Relaxed structures from a DFT study of AlI3 adsorbed on Al-terminated θ-CuAl2(001) precovered with 2.2 Me-amd per nm²

They can include metastable forms and reference structures, such as a clean host or a free molecule. Learned potentials proposed many of the starting structures, and made any amorphous part.

A slab (Al81C16Cu30H36I3N8), relaxed in rev-vdW-DF2 with the first 60 atoms held:
174
Lattice="13.5152 0 0 0 13.5152 0 0 0 27.5" pbc="T T F"
Al 2.275 0.068 6
Al 5.474 0.428 6
Al 13.447 2.275 6
Al 3.131 2.635 6
Al 7.681 2.771 6
Al 10.88 3.131 6
Al 5.338 4.978 6
Al 8.537 5.338 6
Al 13.087 5.474 6
Al 2.771 5.834 6
Al 10.744 7.681 6
Al 0.428 8.041 6
Al 4.978 8.177 6
Al 8.177 8.537 6
Al 2.635 10.384 6
Al 5.834 10.744 6
Al 10.384 10.88 6
Al 0.068 11.24 6
Al 8.041 13.087 6
Al 11.24 13.447 6
Cu 0 0 7.218
Cu 9.461 1.352 7.218
Cu 5.406 2.703 7.218
Cu 1.352 4.055 7.218
Cu 10.812 5.406 7.218
Cu 6.758 6.758 7.218
Cu 2.703 8.109 7.218
Cu 12.164 9.461 7.218
Cu 8.109 10.812 7.218
Cu 4.055 12.164 7.218
Al 3.987 0.924 8.435
Al 7.186 1.284 8.435
Al 11.736 1.419 8.435
Al 1.419 1.779 8.435
Al 9.393 3.627 8.435
Al 12.591 3.987 8.435
Al 3.627 4.122 8.435
Al 6.826 4.482 8.435
Al 1.284 6.33 8.435
Al 4.482 6.69 8.435
Al 9.033 6.826 8.435
Al 12.232 7.186 8.435
Al 6.69 9.033 8.435
Al 9.889 9.393 8.435
Al 0.924 9.529 8.435
Al 4.122 9.889 8.435
Al 12.096 11.736 8.435
Al 1.779 12.096 8.435
Al 6.33 12.232 8.435
Al 9.529 12.591 8.435
Cu 0 0 9.653
Cu 9.461 1.352 9.653
Cu 5.406 2.703 9.653
Cu 1.352 4.055 9.653
Cu 10.812 5.406 9.653
Cu 6.758 6.758 9.653
Cu 2.703 8.109 9.653
Cu 12.164 9.461 9.653
Cu 8.109 10.812 9.653
Cu 4.055 12.164 9.653
Al 8.239 8.537 10.748
Al 2.555 10.379 10.743
Al 5.814 10.691 10.742
Al 11.244 13.408 10.743
Al 2.244 0.073 10.838
Al 3.129 2.605 10.802
Al 7.675 2.821 10.758
Al 10.922 3.156 10.831
Al 8.531 5.363 10.827
Al 13.105 5.537 10.785
Al 2.798 5.83 10.804
Al 10.783 7.692 10.832
Al 10.393 10.865 10.847
Al 0.024 11.229 10.822
Al 5.455 0.432 10.934
Al 13.476 2.257 10.862
Al 5.348 4.981 10.861
Al 0.427 8.056 10.896
Al 4.968 8.114 10.857
Al 7.992 13.12 10.864
Cu 9.486 1.425 12.071
Cu 1.357 4.041 12.068
Cu 6.782 6.748 12.149
Cu 3.976 12.172 12.102
Cu 5.42 2.686 12.187
Cu 10.79 5.454 12.164
Cu 2.689 8.056 12.213
Cu 12.158 9.449 12.153
Cu 8.135 10.874 12.15
Cu 0 13.471 12.173
Al 4.187 9.868 12.923
Al 9.754 12.632 12.916
Al 11.757 1.472 13.039
Al 9.086 3.762 12.993
Al 3.631 4.285 12.992
Al 9.115 7.199 12.994
Al 6.706 9.082 13.004
Al 1.675 11.732 12.984
Al 3.703 1.002 13.055
Al 12.591 4.008 13.083
Al 7.302 1.345 13.152
Al 1.251 6.228 13.181
Al 6.188 12.075 13.163
Al 12.183 7.19 13.308
Al 1.166 1.89 13.412
Al 4.589 6.806 13.39
Al 12.245 11.643 13.361
Al 6.526 4.598 13.461
Al 0.755 9.197 13.47
Al 10.033 9.732 13.456
N 7.627 0.706 14.988
H 9.51 1.626 14.965
N 5.976 12.591 15.04
H 4.23 11.441 15.119
H 10.655 5.895 15.247
N 12.085 7.425 15.229
N 5.944 4.769 15.319
N 5.037 6.917 15.292
N 10.131 10.286 15.34
N 12.069 11.602 15.304
H 6.117 2.688 15.404
N 0.43 8.845 15.358
H 4.159 8.804 15.403
H 0.417 12.557 15.448
H 8.487 9.007 15.558
H 2.227 9.885 15.611
C 8.78 1.271 15.704
C 6.789 13.434 15.683
C 4.908 11.951 15.817
Al 0.86 2.675 15.865
C 12.945 8.162 15.943
C 11.005 11.11 15.949
C 5.517 5.864 15.966
C 11.116 6.598 15.956
C 13.014 12.449 16.045
C 6.05 3.533 16.104
I 1.712 5.288 16.09
C 4.662 8.093 16.07
C 8.974 9.823 16.115
C 1.426 9.465 16.238
H 12.615 13.462 16.227
H 9.286 0.515 16.324
H 8.515 2.132 16.338
H 8.219 10.62 16.256
H 10.303 7.202 16.398
H 4.307 12.687 16.376
H 5.544 8.612 16.49
H 5.309 11.199 16.52
H 5.157 3.366 16.727
H 6.95 3.516 16.744
H 11.594 5.996 16.743
H 1.018 10.302 16.826
H 3.969 7.846 16.89
H 1.874 8.731 16.927
H 13.302 12.015 17.015
I 12.029 2.778 17.079
H 9.258 9.427 17.103
C 6.719 13.509 17.187
C 12.797 8.204 17.444
C 10.738 11.527 17.378
H 5.724 0.37 17.477
I 2.479 1.422 17.534
C 5.556 5.904 17.474
H 9.664 11.691 17.538
H 7.472 0.663 17.61
H 6.826 12.513 17.643
H 11.262 12.451 17.638
H 11.745 8.119 17.739
H 5.894 6.886 17.827
H 6.227 5.144 17.885
H 4.548 5.731 17.887
H 13.338 7.357 17.901
H 13.203 9.129 17.868
H 11.054 10.745 18.089

A slab (Al81C16Cu30H36I3N8), relaxed in rev-vdW-DF2 with the first 60 atoms held:
174
Lattice="13.5152 0 0 0 13.5152 0 0 0 27.5" pbc="T T F"
Al 2.275 0.068 6
Al 5.474 0.428 6
Al 13.447 2.275 6
Al 3.131 2.635 6
Al 7.681 2.771 6
Al 10.88 3.131 6
Al 5.338 4.978 6
Al 8.537 5.338 6
Al 13.087 5.474 6
Al 2.771 5.834 6
Al 10.744 7.681 6
Al 0.428 8.041 6
Al 4.978 8.177 6
Al 8.177 8.537 6
Al 2.635 10.384 6
Al 5.834 10.744 6
Al 10.384 10.88 6
Al 0.068 11.24 6
Al 8.041 13.087 6
Al 11.24 13.447 6
Cu 0 0 7.218
Cu 9.461 1.352 7.218
Cu 5.406 2.703 7.218
Cu 1.352 4.055 7.218
Cu 10.812 5.406 7.218
Cu 6.758 6.758 7.218
Cu 2.703 8.109 7.218
Cu 12.164 9.461 7.218
Cu 8.109 10.812 7.218
Cu 4.055 12.164 7.218
Al 3.987 0.924 8.435
Al 7.186 1.284 8.435
Al 11.736 1.419 8.435
Al 1.419 1.779 8.435
Al 9.393 3.627 8.435
Al 12.591 3.987 8.435
Al 3.627 4.122 8.435
Al 6.826 4.482 8.435
Al 1.284 6.33 8.435
Al 4.482 6.69 8.435
Al 9.033 6.826 8.435
Al 12.232 7.186 8.435
Al 6.69 9.033 8.435
Al 9.889 9.393 8.435
Al 0.924 9.529 8.435
Al 4.122 9.889 8.435
Al 12.096 11.736 8.435
Al 1.779 12.096 8.435
Al 6.33 12.232 8.435
Al 9.529 12.591 8.435
Cu 0 0 9.653
Cu 9.461 1.352 9.653
Cu 5.406 2.703 9.653
Cu 1.352 4.055 9.653
Cu 10.812 5.406 9.653
Cu 6.758 6.758 9.653
Cu 2.703 8.109 9.653
Cu 12.164 9.461 9.653
Cu 8.109 10.812 9.653
Cu 4.055 12.164 9.653
Al 7.68 2.824 10.733
Al 10.692 7.693 10.737
Al 2.255 0.052 10.834
Al 5.482 0.401 10.827
Al 13.444 2.262 10.836
Al 3.092 2.586 10.801
Al 8.533 5.358 10.817
Al 2.813 5.832 10.77
Al 4.999 8.161 10.809
Al 8.145 8.531 10.845
Al 5.84 10.726 10.778
Al 10.367 10.92 10.763
Al 0.098 11.254 10.84
Al 11.216 13.442 10.767
Al 10.882 3.137 10.851
Al 5.351 5 10.851
Al 13.086 5.521 10.87
Al 0.426 8.037 10.909
Al 2.657 10.376 10.856
Al 8.039 13.066 10.858
Cu 9.445 1.341 12.136
Cu 5.375 2.735 12.124
Cu 1.327 4.04 12.088
Cu 12.176 9.546 12.095
Cu 13.483 13.499 12.119
Cu 10.805 5.416 12.173
Cu 6.78 6.748 12.159
Cu 2.756 8.094 12.181
Cu 8.062 10.791 12.182
Cu 4.072 12.135 12.181
Al 7.119 1.247 12.925
Al 3.615 4.267 12.944
Al 9.87 9.239 12.89
Al 3.791 0.979 13.024
Al 9.028 3.682 12.968
Al 1.003 9.695 13.035
Al 4.547 9.77 12.988
Al 11.731 11.866 13.006
Al 11.706 1.408 13.099
Al 12.558 3.891 13.059
Al 1.303 6.292 13.112
Al 12.042 7.345 13.191
Al 1.191 1.847 13.344
Al 9.015 6.661 13.33
Al 4.555 6.784 13.338
Al 1.755 12.203 13.271
Al 6.297 12.173 13.298
Al 6.502 4.616 13.444
Al 7.101 8.802 13.541
Al 9.161 12.662 13.475
N 0.835 6.154 15.002
H 1.783 4.293 15.082
N 12.551 7.627 15.067
H 10.23 4.926 15.189
H 10.982 9.01 15.237
N 6.341 12.455 15.226
N 6.051 4.821 15.33
N 8.985 6.611 15.274
N 4.73 6.757 15.277
H 3.308 8.294 15.31
H 4.34 11.839 15.29
N 7.611 8.5 15.43
N 8.641 12.881 15.353
H 6.947 2.93 15.46
C 0.017 6.965 15.689
H 6.377 10.151 15.742
H 10.709 13.051 15.674
C 1.571 5.134 15.76
C 11.839 8.659 15.829
Al 0.969 1.616 15.908
C 9.819 5.607 15.946
C 5.052 12.378 15.929
C 7.418 12.874 15.908
C 5.38 5.801 15.96
C 8.385 7.559 16.001
C 3.969 7.769 16.017
H 12.478 9.536 16.033
C 6.549 3.7 16.14
H 2.542 5.493 16.135
I 1.038 12.41 16.139
H 4.617 13.371 16.137
C 9.772 13.295 16.197
C 7.105 9.558 16.305
H 9.784 0.866 16.389
H 10.68 6.054 16.47
H 4.619 8.527 16.484
H 0.978 4.737 16.594
H 7.91 10.243 16.631
H 5.747 3.238 16.735
H 9.249 4.996 16.663
H 7.376 3.994 16.809
H 3.331 7.331 16.801
H 11.452 8.27 16.785
H 5.132 11.83 16.884
I 12.385 2.514 17.226
C 0.205 7.153 17.174
H 6.601 9.167 17.203
H 9.788 12.765 17.163
C 7.244 13.378 17.321
I 3.046 2.236 17.42
H 0.247 8.226 17.409
H 6.232 0.248 17.485
H 7.96 0.662 17.543
C 5.321 5.788 17.468
H 1.124 6.684 17.534
C 8.6 7.625 17.496
H 12.876 6.725 17.739
H 4.492 5.142 17.809
H 9.047 8.593 17.772
H 6.242 5.378 17.899
H 5.162 6.79 17.879
H 9.252 6.83 17.863
H 7.644 7.555 18.033
H 7.418 12.572 18.055

A slab (Al81C16Cu30H36I3N8), relaxed in rev-vdW-DF2 with the first 60 atoms held:
174
Lattice="13.5152 0 0 0 13.5152 0 0 0 27.5" pbc="T T F"
Al 2.275 0.068 6
Al 5.474 0.428 6
Al 13.447 2.275 6
Al 3.131 2.635 6
Al 7.681 2.771 6
Al 10.88 3.131 6
Al 5.338 4.978 6
Al 8.537 5.338 6
Al 13.087 5.474 6
Al 2.771 5.834 6
Al 10.744 7.681 6
Al 0.428 8.041 6
Al 4.978 8.177 6
Al 8.177 8.537 6
Al 2.635 10.384 6
Al 5.834 10.744 6
Al 10.384 10.88 6
Al 0.068 11.24 6
Al 8.041 13.087 6
Al 11.24 13.447 6
Cu 0 0 7.218
Cu 9.461 1.352 7.218
Cu 5.406 2.703 7.218
Cu 1.352 4.055 7.218
Cu 10.812 5.406 7.218
Cu 6.758 6.758 7.218
Cu 2.703 8.109 7.218
Cu 12.164 9.461 7.218
Cu 8.109 10.812 7.218
Cu 4.055 12.164 7.218
Al 3.987 0.924 8.435
Al 7.186 1.284 8.435
Al 11.736 1.419 8.435
Al 1.419 1.779 8.435
Al 9.393 3.627 8.435
Al 12.591 3.987 8.435
Al 3.627 4.122 8.435
Al 6.826 4.482 8.435
Al 1.284 6.33 8.435
Al 4.482 6.69 8.435
Al 9.033 6.826 8.435
Al 12.232 7.186 8.435
Al 6.69 9.033 8.435
Al 9.889 9.393 8.435
Al 0.924 9.529 8.435
Al 4.122 9.889 8.435
Al 12.096 11.736 8.435
Al 1.779 12.096 8.435
Al 6.33 12.232 8.435
Al 9.529 12.591 8.435
Cu 0 0 9.653
Cu 9.461 1.352 9.653
Cu 5.406 2.703 9.653
Cu 1.352 4.055 9.653
Cu 10.812 5.406 9.653
Cu 6.758 6.758 9.653
Cu 2.703 8.109 9.653
Cu 12.164 9.461 9.653
Cu 8.109 10.812 9.653
Cu 4.055 12.164 9.653
Al 8.239 8.538 10.747
Al 2.557 10.377 10.744
Al 5.813 10.689 10.741
Al 11.245 13.41 10.743
Al 2.244 0.075 10.838
Al 3.13 2.606 10.803
Al 7.675 2.82 10.76
Al 10.923 3.154 10.831
Al 8.531 5.364 10.823
Al 13.106 5.537 10.786
Al 2.8 5.828 10.806
Al 10.784 7.692 10.83
Al 10.394 10.867 10.846
Al 0.025 11.229 10.819
Al 5.454 0.431 10.93
Al 13.476 2.256 10.864
Al 5.349 4.98 10.861
Al 0.429 8.056 10.895
Al 4.967 8.115 10.86
Al 7.993 13.119 10.867
Cu 9.484 1.427 12.074
Cu 1.357 4.04 12.068
Cu 6.784 6.751 12.148
Cu 3.972 12.172 12.099
Cu 5.425 2.682 12.188
Cu 10.793 5.456 12.161
Cu 2.693 8.055 12.215
Cu 12.159 9.449 12.154
Cu 8.137 10.875 12.151
Cu -0.001 13.471 12.173
Al 4.184 9.873 12.933
Al 9.761 12.635 12.919
Al 11.752 1.466 13.05
Al 9.086 3.769 12.982
Al 3.634 4.278 12.995
Al 9.118 7.202 12.994
Al 6.703 9.084 13.003
Al 1.672 11.728 12.981
Al 3.708 1.003 13.055
Al 12.59 4.003 13.08
Al 7.301 1.33 13.158
Al 1.25 6.227 13.177
Al 6.184 12.077 13.151
Al 12.182 7.191 13.308
Al 1.166 1.887 13.411
Al 4.591 6.798 13.391
Al 12.25 11.642 13.362
Al 6.532 4.598 13.454
Al 0.756 9.193 13.472
Al 10.035 9.739 13.46
N 7.651 0.684 14.997
H 9.348 1.923 15.023
N 5.999 12.572 15.03
H 4.115 11.668 15.103
H 10.658 5.889 15.245
N 12.093 7.416 15.231
N 5.973 4.765 15.316
N 5.044 6.904 15.293
N 10.139 10.284 15.347
N 12.087 11.586 15.305
H 6.184 2.689 15.408
N 0.44 8.833 15.361
H 4.154 8.786 15.41
H 8.484 9.016 15.544
H 0.444 12.523 15.463
H 2.237 9.871 15.609
C 8.789 1.278 15.712
C 6.862 13.358 15.681
C 4.914 11.953 15.804
Al 0.89 2.659 15.87
C 12.958 8.145 15.946
C 5.54 5.856 15.964
C 11.13 6.581 15.958
C 11.027 11.092 15.957
H 9.494 0.508 16.069
C 6.128 3.537 16.104
I 1.726 5.274 16.092
C 4.662 8.075 16.074
C 8.992 9.801 16.126
C 13.036 12.423 16.052
C 1.441 9.446 16.238
H 12.644 13.439 16.23
H 8.249 10.598 16.321
H 5.249 11.041 16.328
H 10.325 7.181 16.419
H 5.541 8.597 16.497
H 4.474 12.657 16.526
H 8.476 1.896 16.568
H 7.052 3.542 16.709
H 11.615 5.967 16.732
H 5.261 3.36 16.758
H 1.037 10.278 16.836
H 3.972 7.822 16.895
H 1.895 8.707 16.917
H 13.308 11.989 17.026
I 12.064 2.751 17.094
H 9.292 9.353 17.087
C 6.93 13.312 17.188
C 12.819 8.168 17.448
C 10.81 11.498 17.398
I 2.541 1.418 17.51
C 5.59 5.899 17.471
H 7.956 13.451 17.546
H 6.318 0.611 17.614
H 6.544 12.367 17.582
H 11.146 12.528 17.567
H 11.764 8.118 17.745
H 9.757 11.429 17.687
H 5.916 6.886 17.822
H 6.274 5.15 17.878
H 4.587 5.713 17.892
H 13.325 7.291 17.886
H 13.262 9.066 17.889
H 11.383 10.851 18.082

A slab (Al81C16Cu30H36I3N8), relaxed in rev-vdW-DF2 with the first 60 atoms held:
174
Lattice="13.5152 0 0 0 13.5152 0 0 0 27.5" pbc="T T F"
Al 2.275 0.068 6
Al 5.474 0.428 6
Al 13.447 2.275 6
Al 3.131 2.635 6
Al 7.681 2.771 6
Al 10.88 3.131 6
Al 5.338 4.978 6
Al 8.537 5.338 6
Al 13.087 5.474 6
Al 2.771 5.834 6
Al 10.744 7.681 6
Al 0.428 8.041 6
Al 4.978 8.177 6
Al 8.177 8.537 6
Al 2.635 10.384 6
Al 5.834 10.744 6
Al 10.384 10.88 6
Al 0.068 11.24 6
Al 8.041 13.087 6
Al 11.24 13.447 6
Cu 0 0 7.218
Cu 9.461 1.352 7.218
Cu 5.406 2.703 7.218
Cu 1.352 4.055 7.218
Cu 10.812 5.406 7.218
Cu 6.758 6.758 7.218
Cu 2.703 8.109 7.218
Cu 12.164 9.461 7.218
Cu 8.109 10.812 7.218
Cu 4.055 12.164 7.218
Al 3.987 0.924 8.435
Al 7.186 1.284 8.435
Al 11.736 1.419 8.435
Al 1.419 1.779 8.435
Al 9.393 3.627 8.435
Al 12.591 3.987 8.435
Al 3.627 4.122 8.435
Al 6.826 4.482 8.435
Al 1.284 6.33 8.435
Al 4.482 6.69 8.435
Al 9.033 6.826 8.435
Al 12.232 7.186 8.435
Al 6.69 9.033 8.435
Al 9.889 9.393 8.435
Al 0.924 9.529 8.435
Al 4.122 9.889 8.435
Al 12.096 11.736 8.435
Al 1.779 12.096 8.435
Al 6.33 12.232 8.435
Al 9.529 12.591 8.435
Cu 0 0 9.653
Cu 9.461 1.352 9.653
Cu 5.406 2.703 9.653
Cu 1.352 4.055 9.653
Cu 10.812 5.406 9.653
Cu 6.758 6.758 9.653
Cu 2.703 8.109 9.653
Cu 12.164 9.461 9.653
Cu 8.109 10.812 9.653
Cu 4.055 12.164 9.653
Al 13.128 5.549 10.714
Al 4.987 8.205 10.738
Al 11.224 13.365 10.719
Al 2.302 0.091 10.809
Al 5.49 0.422 10.829
Al 3.16 2.651 10.812
Al 7.67 2.78 10.79
Al 8.519 5.343 10.816
Al 10.726 7.672 10.827
Al 8.183 8.521 10.844
Al 2.607 10.385 10.809
Al 5.848 10.718 10.765
Al 10.398 10.834 10.821
Al 0.061 11.23 10.849
Al 8.041 13.089 10.838
Al 13.436 2.265 10.872
Al 10.866 3.142 10.9
Al 5.305 4.981 10.906
Al 2.792 5.842 10.891
Al 0.456 8.075 10.85
Cu 5.417 2.668 12.105
Cu 1.381 3.999 12.072
Cu 6.767 6.761 12.107
Cu 12.198 9.424 12.135
Cu 8.135 10.76 12.146
Cu 4.07 12.172 12.134
Cu 9.413 1.343 12.156
Cu 10.748 5.421 12.177
Cu 2.662 8.156 12.16
Cu 0.038 13.491 12.161
Al 11.723 1.347 12.983
Al 1.741 1.678 13.039
Al 9.042 3.704 13.002
Al 12.482 7.054 13.023
Al 9.909 9.215 13.029
Al 4.406 9.848 12.998
Al 1.784 11.9 12.996
Al 6.407 12.28 12.957
Al 9.832 12.486 12.995
Al 12.679 4.157 13.051
Al 4.603 7.067 13.164
Al 7.197 1.376 13.306
Al 6.514 4.59 13.335
Al 1.553 6.178 13.318
Al 4.34 0.846 13.436
Al 3.598 3.87 13.441
Al 8.929 6.7 13.37
Al 6.981 8.881 13.432
Al 0.841 9.406 13.398
Al 12.372 11.577 13.442
N 2.8 5.361 14.617
N 5.081 4.67 14.694
C 4.2 5.891 14.8
N 7.09 1.173 15.241
H 9.157 1.503 15.245
N 4.829 0.572 15.303
N 8.662 6.717 15.295
N 7.413 8.697 15.329
N 0.498 9.393 15.306
N 12.677 11.316 15.342
H 9.987 5.095 15.365
H 1.869 7.828 15.404
H 6.642 10.643 15.437
H 2.905 13.253 15.398
I 12.067 2.758 15.454
H 1.162 4.393 15.537
H 11.782 13.202 15.518
H 6.15 3.199 15.743
C 2.131 4.824 15.832
C 5.999 0.778 15.923
C 8.351 1.341 15.974
C 5.508 4.057 15.974
C 8.048 7.698 15.969
C 13.286 10.299 15.975
C 9.387 5.695 16.063
C 4.428 6.692 16.078
H 3.86 7.632 16.054
C 1.19 8.363 16.083
C 6.935 9.834 16.126
C 3.725 13.507 16.087
H 5.493 6.962 16.154
C 12.077 12.371 16.172
H 2.7 4.021 16.323
H 0.5 7.622 16.52
H 8.615 0.451 16.569
H 8.334 2.219 16.645
H 4.671 3.706 16.598
H 6.106 4.766 16.572
H 8.701 5.002 16.584
H 1.927 5.606 16.579
H 4.027 12.578 16.598
H 6.044 9.583 16.729
H 11.162 12.032 16.691
H 3.313 0.699 16.826
H 10.082 6.126 16.799
H 7.718 10.234 16.79
H 1.805 8.791 16.892
H 12.785 12.771 16.915
H 4.146 6.149 16.995
C 6.099 0.544 17.409
C 8.106 7.686 17.477
C 13.178 10.187 17.475
H 6.397 13.016 17.614
H 9.078 8.073 17.828
H 13.196 9.14 17.801
H 12.256 10.645 17.848
H 5.14 0.718 17.909
H 6.85 1.194 17.87
H 8.02 6.663 17.863
H 7.315 8.29 17.929
H 0.506 10.705 17.964
Al 12.489 3.097 18.502
I 12.682 5.808 18.559
I 1.52 2.23 18.743

A slab (Al80C16Cu30H36N8), relaxed in rev-vdW-DF2 with the first 60 atoms held:
170
Lattice="13.5152 0 0 0 13.5152 0 0 0 27.5" pbc="T T F"
Al 2.275 0.068 6
Al 5.474 0.428 6
Al 13.447 2.275 6
Al 3.131 2.635 6
Al 7.681 2.771 6
Al 10.88 3.131 6
Al 5.338 4.978 6
Al 8.537 5.338 6
Al 13.087 5.474 6
Al 2.771 5.834 6
Al 10.744 7.681 6
Al 0.428 8.041 6
Al 4.978 8.177 6
Al 8.177 8.537 6
Al 2.635 10.384 6
Al 5.834 10.744 6
Al 10.384 10.88 6
Al 0.068 11.24 6
Al 8.041 13.087 6
Al 11.24 13.447 6
Cu 0 0 7.218
Cu 9.461 1.352 7.218
Cu 5.406 2.703 7.218
Cu 1.352 4.055 7.218
Cu 10.812 5.406 7.218
Cu 6.758 6.758 7.218
Cu 2.703 8.109 7.218
Cu 12.164 9.461 7.218
Cu 8.109 10.812 7.218
Cu 4.055 12.164 7.218
Al 3.987 0.924 8.435
Al 7.186 1.284 8.435
Al 11.736 1.419 8.435
Al 1.419 1.779 8.435
Al 9.393 3.627 8.435
Al 12.591 3.987 8.435
Al 3.627 4.122 8.435
Al 6.826 4.482 8.435
Al 1.284 6.33 8.435
Al 4.482 6.69 8.435
Al 9.033 6.826 8.435
Al 12.232 7.186 8.435
Al 6.69 9.033 8.435
Al 9.889 9.393 8.435
Al 0.924 9.529 8.435
Al 4.122 9.889 8.435
Al 12.096 11.736 8.435
Al 1.779 12.096 8.435
Al 6.33 12.232 8.435
Al 9.529 12.591 8.435
Cu 0 0 9.653
Cu 9.461 1.352 9.653
Cu 5.406 2.703 9.653
Cu 1.352 4.055 9.653
Cu 10.812 5.406 9.653
Cu 6.758 6.758 9.653
Cu 2.703 8.109 9.653
Cu 12.164 9.461 9.653
Cu 8.109 10.812 9.653
Cu 4.055 12.164 9.653
Al 2.577 10.378 10.745
Al 11.241 13.403 10.745
Al 2.258 0.064 10.849
Al 13.416 2.276 10.79
Al 3.146 2.617 10.819
Al 7.679 2.811 10.764
Al 10.879 3.168 10.846
Al 8.525 5.368 10.824
Al 13.094 5.533 10.78
Al 2.823 5.822 10.792
Al 10.756 7.699 10.814
Al 4.978 8.152 10.841
Al 8.223 8.545 10.757
Al 5.824 10.712 10.766
Al 10.39 10.866 10.843
Al 0.041 11.218 10.801
Al 5.488 0.423 10.87
Al 5.359 4.98 10.86
Al 0.424 8.062 10.867
Al 8.005 13.117 10.86
Cu 9.484 1.423 12.078
Cu 1.346 4.032 12.091
Cu 6.772 6.779 12.135
Cu 3.993 12.164 12.106
Cu 13.509 13.446 12.137
Cu 5.462 2.696 12.193
Cu 10.789 5.462 12.156
Cu 2.695 8.09 12.179
Cu 12.15 9.454 12.151
Cu 8.136 10.87 12.157
Al 9.741 12.638 12.922
Al 11.776 1.456 13.034
Al 9.082 3.768 12.973
Al 3.635 4.251 13.002
Al 1.171 6.301 12.995
Al 9.107 7.201 12.997
Al 6.708 9.083 13.046
Al 4.199 9.869 12.951
Al 1.673 11.71 12.975
Al 3.889 0.957 13.075
Al 1.401 1.768 13.086
Al 12.579 3.981 13.073
Al 6.212 12.147 13.139
Al 7.31 1.303 13.17
Al 4.542 6.762 13.304
Al 12.134 7.213 13.296
Al 12.232 11.662 13.319
Al 6.562 4.65 13.426
Al 0.734 9.188 13.474
Al 10.039 9.74 13.454
N 7.693 0.698 15.043
H 9.322 2.016 15.094
N 6.067 12.557 15.061
H 10.762 5.745 15.193
N 4.835 6.849 15.238
N 12.119 7.335 15.245
H 4.187 11.657 15.151
H 0.016 13.178 15.222
N 6.168 4.93 15.328
H 3.389 8.338 15.277
N 12.086 11.666 15.276
N 0.384 8.856 15.393
N 10.232 10.229 15.363
H 6.856 2.978 15.55
H 8.449 9.144 15.524
C 8.848 1.269 15.744
H 1.987 10.171 15.675
C 6.952 13.319 15.711
C 5.017 11.89 15.835
C 5.549 5.956 15.931
C 11.23 6.4 15.942
H 9.613 0.499 15.959
C 4.071 7.844 15.98
C 12.954 8.09 15.967
C 11.13 11.028 15.965
C 12.872 12.698 15.96
C 6.696 3.864 16.178
C 9.14 9.693 16.181
C 1.247 9.632 16.285
H 5.364 10.938 16.277
H 4.71 8.629 16.427
H 12.234 13.488 16.396
H 10.414 6.915 16.479
H 7.668 4.125 16.637
H 4.617 12.539 16.631
H 8.568 1.765 16.688
H 11.776 5.756 16.652
H 8.564 10.488 16.686
H 3.458 7.388 16.778
H 0.686 10.397 16.847
H 0.002 12.295 16.759
H 9.491 8.976 16.946
H 5.988 3.577 16.974
H 1.786 9 17.011
C 7.133 13.173 17.204
C 5.636 6.091 17.434
H 8.2 13.082 17.448
C 12.869 8.046 17.477
C 11.017 11.273 17.453
H 6.615 12.295 17.599
H 6.761 0.552 17.733
H 5.612 7.146 17.734
H 10.349 12.129 17.653
H 6.558 5.645 17.822
H 11.881 7.723 17.819
H 4.786 5.589 17.928
H 0.096 7.336 17.88
H 13.082 9.025 17.921
H 11.989 11.515 17.897
H 10.603 10.406 17.979
